According to GGA-PBEsol, a (100)-oriented slab of ZrTaN (~8 Å thick) has a near-Fermi-level density of states (DOS, window half-width ≈ 0.2 eV) of 0.838 states/eV per atom.